Simulation summary

formula; space group; system; theory; remark; result
amorphous indium gallium zinc oxide with an atomic ratio of In:Ga:Zn = 2:3:1; -; O atom (bonded to 2 In and 1 Ga at 1.84 to 2.21 Å), melt-quench model no. 6, without defects; HSE06 on r²SCAN geometries; "such values missed their lab check; a learned potential made the glass"; quadrupole coupling C_Q of ¹⁷O 5.82 MHz
ordered In0.25Al0.75As; P-43m, no. 215; lithium dopant on an indium site (Li_In), alloy with an ordered atomic arrangement; DD-RSH-CAM; "not converged with the cell's size; may be too deep"; "transition level above valence band (0/-1) 0.33 eV; transition level below conduction band (0/-1) 1.93 eV; transition level above valence band (-1/-2) 0.64 eV; transition level below conduction band (-1/-2) 1.62 eV"
an NbOI2-type monolayer of ZrOF2; -; relaxed from a polar start; r²SCAN+rVV10; "not checked against measurements; it has no polar well; another form is lower than the polar one"; "Zr-O distance (Zr with 6 neighbors) 1.98 Å; Zr-F distance (Zr with 6 neighbors) 2.12 Å"
zinc-blende InP; F-43m; Be on In's site next to P on In's site, charge -1, Cs symmetry, local vibrational mode: the 9th highest of 13 found about its light atoms, in a phonon gap; r2SCAN; "its lab check passed, but had no case like this; further local modes may be missing; the cell may be too small"; harmonic wavenumber 257 cm-1
pristine In0.5Ga0.5As (110) facet; -; "Si atom (in ClH2Si; bonded to 2 H and Cl, and to As of the surface) of reacted SiH2Cl2 (split into ClH2Si (on As) and Cl (on Ga)), adsorbed at an areal density of 0.69/nm²"; HSE06 ΔSCF on r²SCAN+rVV10 geometries; "not checked against measurements; the alloy is an ordered stand-in; other products may be lower"; core-level Si 2p3/2 binding-energy shift (relative to Si bonded to 2 H and 2 Cl in gaseous SiH2Cl2) -2.53 eV
α-cristobalite SiO2(101) with a single-silanol density of 4.9 nm⁻²; -; "band of the O-H stretch of hydrogen-bonded OH bonded to Si (the lower in wavenumber of 2 such; one mode per cell) at the reacting site before the step Sn-O-H* + HfCl4 → Sn-O-HfCl3* + HCl (earlier: SnCl4 binds at O-H and loses Cl as HCl, then H2O replaces the grafted group's Cl with OH, releasing HCl (three times)), lateral cell size 1.6 nm²"; r²SCAN+rVV10; such values missed their lab check in r2SCAN+rVV10; "harmonic wavenumber 3368 cm-1; harmonic wavenumber with D in place of H 2458 cm-1"
Nb_Si in RhSi(011) (MnP type, Si termination, depth 1.4 Å); -; b < a < c setting; rev-vdW-DF2; "this method missed its lab check on pure metals; a whole plane shifted sideways, so it may depend on the slab's size"; substitution energy (Nb taken from solid Nb, Si returned to solid Si) 2.03 eV
reconstructed SrO-terminated tetragonal SrTiO3(001) after hydroxylation, with bridging OH on two Sr and lattice OH, in which 1.7 OH per nm² have been replaced by Br; -; reaction OH(surface) + 1/2 Br2(g) → Br(surface) + 1/2 O2(g) + 1/2 H2(g), lateral cell area of 1.21 nm²; RPBE//r²SCAN+rVV10; not checked against measurements; mean reaction energy (from zero up to this coverage) 0.78 eV